Computed values

With PET-OMat-S (machine-learned potential), we obtain for Fe$_2$Rh$_3$In (P$\bar{3}$m1) a volume of 14.8 Å³/atom. With rev-vdW-DF2, we obtain for BaPbO2 (Pma2) (+1% uniaxial strain along [100]) a volume of 20.1 Å³/atom. Calculations on HfTa$_3$O$_8$ (Cmmm) with DFT-PBEsol yield a volume of 10.2 Å³/atom. Calculations on ordered Ta$_{0.5}$Nb$_{0.5}$Al$_3$ (Cmmm) (under biaxial strain of -1.5% in the (010) plane) with MACE-MPA-0 (machine-learned potential) yield a volume of 15.0 Å³/atom.